{"compound": "substitutional nitrogen impurity (N_O) in amorphous In-Ga-Zn-O of composition In:Ga:Zn = 1:1:2", "system": "O site originally coordinated by two Ga (1.79, 1.85 Å) and one Zn (1.94 Å), Fermi level at the CBM, referenced to ½N2 and ½O2", "method": "HSE06 hybrid DFT", "remark": "a learned potential made the glass; not checked against measurements, and a related check on crystals missed; one site in one model", "formation energy (charge +1) [eV]": 5.30, "formation energy (charge -1) [eV]": 3.52}
{"compound": "substitutional nitrogen impurity (N_O) in amorphous In-Ga-Zn-O of composition In:Ga:Zn = 1:3:2", "system": "O site coordinated by one Ga (1.79 Å), two Zn (1.94, 2.10 Å) and one In (2.41 Å) in the pristine host", "method": "HSE06 hybrid DFT", "remark": "a learned potential made the glass; not checked against measurements, and a related check on crystals missed; one site in one model", "reaction energy of filling the O vacancy (negative if favourable) (from ½N2, charge 0 when empty and -1 when filled, Fermi level at the conduction band minimum) [eV]": 1.05, "reaction energy of filling the O vacancy (negative if favourable) (from ½N2, charge +2 when empty and -1 when filled, Fermi level at the conduction band minimum) [eV]": -0.57}